Relaxed structures from a DFT study of the ligand transfer F* + SiBr4 → Br* + SiFBr3, which hands Br to a top Li atom (originally bonded to 5 F) on LiF(100)

They can include metastable forms and reference structures, such as a clean host or a free molecule. Learned potentials proposed many of the starting structures, and made any amorphous part.

A slab (Br4F75Li75Si), relaxed in r2SCAN+rVV10 with the first 60 atoms held:
155
Lattice="11.5842 0 0 -5.4514 10.2214 0 0 0 27.5" pbc="T T F"
F 0 0 6
F 2.726 0.682 6
F 5.452 1.363 6
F 8.177 2.044 6
F -0.681 2.726 6
F 2.045 3.407 6
F 4.77 4.088 6
F 7.496 4.77 6
F -1.363 5.451 6
F 1.363 6.133 6
F 4.089 6.814 6
F 6.814 7.496 6
F -2.044 8.177 6
F 0.682 8.859 6
F 3.407 9.54 6
Li 7.155 0.34 6.057
Li 9.881 1.022 6.057
Li 1.022 1.703 6.057
Li 3.748 2.385 6.057
Li 6.473 3.066 6.057
Li 9.199 3.748 6.057
Li 0.341 4.429 6.057
Li 3.066 5.111 6.057
Li 5.792 5.792 6.057
Li -3.066 6.473 6.057
Li -0.341 7.155 6.058
Li 2.385 7.836 6.057
Li 5.111 8.518 6.057
Li -3.748 9.199 6.057
Li -1.022 9.881 6.057
Li 0 0 7.998
F 7.155 0.341 8.009
Li 2.725 0.681 7.998
F 9.881 1.022 8.008
Li 5.451 1.363 7.999
F 1.023 1.704 8.008
Li 8.177 2.044 7.998
F 3.748 2.385 8.009
Li -0.682 2.725 7.998
F 6.474 3.067 8.008
Li 2.044 3.407 7.998
F 9.2 3.748 8.008
Li 4.77 4.088 7.998
F 0.341 4.429 8.008
Li 7.495 4.77 7.998
F 3.067 5.111 8.009
Li -1.363 5.451 7.998
F 5.793 5.792 8.008
Li 1.363 6.133 7.998
F -3.066 6.474 8.008
Li 4.088 6.814 7.998
F -0.34 7.155 8.008
Li 6.814 7.495 7.998
F 2.385 7.837 8.009
Li -2.045 8.177 7.998
F 5.111 8.518 8.008
Li 0.681 8.858 7.998
F -3.747 9.199 8.008
Li 3.407 9.54 7.998
F -1.022 9.881 8.008
F 0 -0.001 9.994
Li 7.155 0.341 9.993
F 2.726 0.681 9.993
Li 9.881 1.023 9.994
F 5.452 1.363 9.994
Li 1.021 1.703 9.993
F 8.177 2.045 9.994
Li 3.749 2.384 9.992
F -0.682 2.726 9.993
Li 6.473 3.068 9.995
F 2.044 3.407 9.994
Li 9.198 3.749 9.994
F 4.771 4.089 9.994
Li 0.341 4.43 9.993
F 7.496 4.771 9.994
Li 3.066 5.111 9.995
F -1.363 5.452 9.994
Li 5.792 5.793 9.995
F 1.363 6.133 9.995
Li -3.067 6.474 9.993
F 4.089 6.814 9.995
Li -0.34 7.156 9.994
F 6.815 7.496 9.993
Li 2.386 7.837 9.995
F -2.043 8.178 9.994
Li 5.111 8.516 9.994
F 0.683 8.858 9.995
Li -3.746 9.199 9.994
F 3.408 9.54 9.994
Li -1.021 9.88 9.994
F 7.155 0.342 11.978
Li 2.727 0.681 11.987
F 9.881 1.024 11.978
Li 5.452 1.363 11.99
F 1.021 1.701 11.975
Li 8.177 2.046 11.988
F 3.748 2.383 11.977
Li -0.682 2.727 11.988
F 6.475 3.067 11.981
Li 2.042 3.405 11.987
F 9.198 3.749 11.98
Li 4.769 4.091 11.991
F 0.339 4.428 11.977
Li 7.493 4.771 11.993
F 3.067 5.11 11.981
Li -1.362 5.451 11.987
F 5.793 5.793 11.984
Li 1.364 6.136 11.992
F -3.065 6.473 11.978
Li 4.089 6.812 11.995
F -0.34 7.157 11.98
Li 6.813 7.495 11.992
F 2.386 7.837 11.984
Li -2.043 8.178 11.988
F 5.111 8.518 11.982
Li 0.685 8.857 11.992
F -3.746 9.2 11.978
Li 3.408 9.539 11.989
F -1.02 9.881 11.98
Li 6.131 10.218 11.988
Li 7.157 0.343 13.922
Li 9.881 1.028 13.926
Li 1.021 1.698 13.921
Li 3.752 2.382 13.924
Li 6.473 3.067 13.933
Li 9.199 3.75 13.932
Li 0.338 4.431 13.925
Li 3.066 5.107 13.936
Li 5.79 5.791 13.946
Li -3.059 6.474 13.922
Li -0.338 7.157 13.933
Li 2.385 7.832 13.945
Li 5.112 8.522 13.938
Li -3.747 9.202 13.925
Li -1.022 9.881 13.931
F 0.002 0.002 13.987
F 2.727 0.681 13.989
F 5.453 1.362 13.989
F 8.177 2.046 13.99
F -0.683 2.727 13.988
F 2.036 3.394 13.98
F 4.77 4.083 13.98
F 7.498 4.773 13.997
F -1.364 5.452 13.99
F 1.359 6.131 13.98
F 4.087 6.811 13.993
F 6.822 7.502 13.978
F -2.041 8.178 13.99
F 0.684 8.861 13.997
F 3.409 9.55 13.979
Br 2.744 4.567 16.89
Br 5.877 6.31 17.009
Br 2.783 8.15 17.007
Si 3.789 6.321 17.693
Br 3.759 6.265 19.885

A slab (Br4F75Li75Si), relaxed in r2SCAN+rVV10 with the first 60 atoms held:
155
Lattice="11.5842 0 0 -5.4514 10.2214 0 0 0 27.5" pbc="T T F"
F 0 0 6
F 2.726 0.682 6
F 5.452 1.363 6
F 8.177 2.044 6
F -0.681 2.726 6
F 2.045 3.407 6
F 4.77 4.088 6
F 7.496 4.77 6
F -1.363 5.451 6
F 1.363 6.133 6
F 4.089 6.814 6
F 6.814 7.496 6
F -2.044 8.177 6
F 0.682 8.859 6
F 3.407 9.54 6
Li 7.155 0.34 6.057
Li 9.881 1.022 6.057
Li 1.022 1.703 6.057
Li 3.748 2.385 6.057
Li 6.473 3.066 6.057
Li 9.199 3.748 6.057
Li 0.341 4.429 6.057
Li 3.066 5.111 6.057
Li 5.792 5.792 6.057
Li -3.066 6.473 6.057
Li -0.341 7.155 6.058
Li 2.385 7.836 6.057
Li 5.111 8.518 6.057
Li -3.748 9.199 6.057
Li -1.022 9.881 6.057
Li 0 0 7.998
F 7.155 0.341 8.009
Li 2.725 0.681 7.998
F 9.881 1.022 8.008
Li 5.451 1.363 7.999
F 1.023 1.704 8.008
Li 8.177 2.044 7.998
F 3.748 2.385 8.009
Li -0.682 2.725 7.998
F 6.474 3.067 8.008
Li 2.044 3.407 7.998
F 9.2 3.748 8.008
Li 4.77 4.088 7.998
F 0.341 4.429 8.008
Li 7.495 4.77 7.998
F 3.067 5.111 8.009
Li -1.363 5.451 7.998
F 5.793 5.792 8.008
Li 1.363 6.133 7.998
F -3.066 6.474 8.008
Li 4.088 6.814 7.998
F -0.34 7.155 8.008
Li 6.814 7.495 7.998
F 2.385 7.837 8.009
Li -2.045 8.177 7.998
F 5.111 8.518 8.008
Li 0.681 8.858 7.998
F -3.747 9.199 8.008
Li 3.407 9.54 7.998
F -1.022 9.881 8.008
F 0 0.001 9.993
Li 7.154 0.342 9.993
F 2.726 0.682 9.993
Li 9.88 1.023 9.994
F 5.452 1.363 9.994
Li 1.022 1.704 9.994
F 8.176 2.044 9.994
Li 3.749 2.385 9.993
F -0.682 2.725 9.994
Li 6.473 3.067 9.995
F 2.044 3.407 9.994
Li 9.198 3.748 9.994
F 4.77 4.089 9.995
Li 0.341 4.429 9.993
F 7.496 4.77 9.994
Li 3.067 5.111 9.995
F -1.362 5.451 9.993
Li 5.792 5.793 9.994
F 1.363 6.133 9.994
Li -3.067 6.473 9.993
F 4.089 6.814 9.994
Li -0.34 7.154 9.993
F 6.815 7.496 9.993
Li 2.386 7.836 9.994
F -2.043 8.177 9.993
Li 5.111 8.517 9.993
F 0.682 8.858 9.994
Li -3.746 9.2 9.993
F 3.407 9.54 9.994
Li -1.021 9.881 9.994
Li 11.583 0 11.987
F 7.156 0.34 11.978
Li 2.727 0.684 11.988
F 9.879 1.023 11.98
Li 5.451 1.364 11.992
F 1.02 1.702 11.977
Li 8.175 2.046 11.992
F 3.748 2.385 11.981
Li -0.683 2.725 11.99
F 6.474 3.066 11.983
Li 2.044 3.407 11.99
F 9.2 3.747 11.98
Li 4.77 4.09 11.994
F 0.34 4.429 11.977
Li 7.494 4.769 11.992
F 3.067 5.111 11.982
Li -1.363 5.45 11.987
F 5.793 5.794 11.981
Li 1.365 6.133 11.992
F -3.064 6.475 11.977
Li 4.089 6.813 11.992
F -0.339 7.154 11.98
Li 6.815 7.497 11.988
F 2.384 7.836 11.98
Li -2.043 8.177 11.986
F 5.111 8.52 11.977
Li 0.682 8.857 11.989
F -3.746 9.202 11.975
Li 3.407 9.539 11.988
F -1.022 9.879 11.977
Li 7.156 0.335 13.922
Li 9.878 1.024 13.932
Li 1.021 1.701 13.927
Li 3.747 2.384 13.937
Li 6.474 3.069 13.944
Li 9.197 3.749 13.934
Li 0.339 4.427 13.922
Li 3.07 5.111 13.944
Li 5.795 5.796 13.937
Li -3.059 6.471 13.924
Li -0.34 7.156 13.931
Li 2.387 7.833 13.934
Li 5.107 8.522 13.925
Li -3.746 9.204 13.922
Li -1.024 9.877 13.926
F -0.001 0.001 13.99
F 2.725 0.68 13.99
F 5.451 1.354 13.981
F 8.175 2.041 13.998
F -0.684 2.726 13.991
F 2.037 3.402 13.98
F 4.771 4.093 13.993
F 7.501 4.772 13.982
F -1.362 5.451 13.991
F 1.361 6.13 13.997
F 4.089 6.82 13.981
F 6.823 7.51 13.981
F -2.042 8.177 13.989
F 0.683 8.856 13.991
F 3.406 9.541 13.991
Br 6.101 6.282 16.897
Br 5.958 2.706 17.011
Br 2.922 4.636 16.992
Si 5.001 4.56 17.694
Br 5.029 4.62 19.887

A slab (BrF74Li75), relaxed in r2SCAN+rVV10 with the first 60 atoms held:
150
Lattice="11.5842 0 0 -5.4514 10.2214 0 0 0 27.5" pbc="T T F"
F 0 0 6
F 2.726 0.682 6
F 5.452 1.363 6
F 8.177 2.044 6
F -0.681 2.726 6
F 2.045 3.407 6
F 4.77 4.088 6
F 7.496 4.77 6
F -1.363 5.451 6
F 1.363 6.133 6
F 4.089 6.814 6
F 6.814 7.496 6
F -2.044 8.177 6
F 0.682 8.859 6
F 3.407 9.54 6
Li 7.155 0.34 6.057
Li 9.881 1.022 6.057
Li 1.022 1.703 6.057
Li 3.748 2.385 6.057
Li 6.473 3.066 6.057
Li 9.199 3.748 6.058
Li 0.341 4.429 6.057
Li 3.066 5.111 6.057
Li 5.792 5.792 6.057
Li -3.066 6.473 6.057
Li -0.341 7.155 6.058
Li 2.385 7.836 6.057
Li 5.111 8.518 6.057
Li -3.748 9.199 6.057
Li -1.022 9.881 6.058
Li 0 0 7.998
F 7.155 0.341 8.009
Li 2.725 0.681 7.998
F 9.881 1.022 8.008
Li 5.451 1.363 7.999
F 1.023 1.704 8.008
Li 8.177 2.044 7.998
F 3.748 2.385 8.009
Li -0.682 2.725 7.998
F 6.474 3.067 8.008
Li 2.044 3.407 7.998
F 9.2 3.748 8.008
Li 4.77 4.088 7.998
F 0.341 4.429 8.008
Li 7.495 4.77 7.998
F 3.067 5.111 8.009
Li -1.363 5.451 7.998
F 5.793 5.792 8.008
Li 1.363 6.133 7.998
F -3.066 6.474 8.008
Li 4.088 6.814 7.998
F -0.34 7.155 8.008
Li 6.814 7.495 7.998
F 2.385 7.837 8.009
Li -2.045 8.177 7.998
F 5.111 8.518 8.008
Li 0.681 8.858 7.998
F -3.747 9.199 8.008
Li 3.407 9.54 7.998
F -1.022 9.881 8.008
Li 7.152 0.342 9.996
F 2.728 0.689 9.994
Li 9.881 1.022 9.991
F 5.446 1.373 10.003
Li 1.021 1.704 9.995
F 8.166 2.049 9.996
Li 3.741 2.375 9.991
F -0.682 2.724 9.984
Li 6.482 3.059 9.994
F 2.053 3.411 10.002
Li 9.198 3.75 9.994
F 4.771 4.085 9.985
Li 0.341 4.428 9.994
F 7.484 4.768 10.001
Li 3.057 5.116 9.994
F -1.364 5.452 9.987
Li 5.798 5.803 9.992
F 1.37 6.128 9.996
Li -3.065 6.475 9.996
F 4.093 6.804 10.002
Li -0.342 7.156 9.991
F 6.812 7.488 9.996
Li 2.389 7.837 9.998
F -2.043 8.18 9.986
Li 5.112 8.517 9.997
F 0.683 8.86 9.99
Li -3.745 9.199 9.995
F 3.41 9.539 9.987
Li -1.021 9.881 9.995
F -5.449 10.22 9.984
Li 4.772 4.089 11.872
F 7.159 0.342 11.968
Li 2.72 0.677 11.99
F 9.883 1.02 11.962
Li 5.45 1.364 12.019
F 1.022 1.695 11.965
Li 8.183 2.04 11.991
F 3.764 2.413 12.036
Li -0.681 2.724 11.981
F 6.445 3.085 12.036
Li 2.044 3.406 12.017
F 9.201 3.742 11.965
F 0.34 4.433 11.964
Li 7.494 4.77 12.02
F 3.099 5.094 12.035
Li -1.363 5.452 11.978
F 5.777 5.764 12.035
Li 1.359 6.137 11.99
F -3.067 6.482 11.968
Li 4.092 6.813 12.021
F -0.342 7.156 11.965
Li 6.818 7.501 11.994
F 2.381 7.835 11.969
Li -2.045 8.178 11.983
F 5.12 8.521 11.968
Li 0.681 8.858 11.982
F -3.748 9.2 11.971
Li 3.41 9.54 11.981
F -1.03 9.879 11.968
Li -5.45 10.22 11.981
Li 7.155 0.315 13.927
Li 9.88 1.023 13.926
Li 0.981 1.707 13.928
Li 9.222 3.761 13.926
Li 0.317 4.416 13.926
Li -3.028 6.473 13.928
Li -0.336 7.153 13.928
Li 2.388 7.861 13.928
Li 5.096 8.55 13.929
Li -3.753 9.198 13.936
Li -1.009 9.852 13.929
F 11.57 0.008 13.974
F 2.696 0.649 13.991
F 5.461 1.303 13.955
F 8.207 2.026 13.989
Li 3.665 2.253 14.044
F -0.697 2.728 13.967
Li 6.602 2.988 14.04
F 1.985 3.39 13.953
F 7.559 4.787 13.954
Li 2.939 5.188 14.04
F -1.347 5.453 13.971
Li 5.875 5.926 14.044
F 1.337 6.147 13.986
F 4.078 6.875 13.955
F 6.835 7.531 13.992
F -2.032 8.172 13.979
F 0.689 8.843 13.972
F 3.402 9.553 13.973
Br 4.774 4.089 15.426
